DFT results

Task: estimate the PW91 result for Ga3AlN4 in Pm (Pm order with 33% unlike pairs) (remark: doubtful: it includes the strain energy of another functional's geometry).
Answer: energy relative to the Pm order with 38% unlike pairs 0.347 meV/atom